DFT-PBEsol gives Cu6GaPb (Pmm2) (-2% uniaxial strain along [100]) a density of states within about 0.2 eV of the Fermi level of 0.290 states/eV per atom, an energy relative to the unstrained cell of 1.705 meV/atom and a uniaxial stress, positive in tension of -2.133 GPa.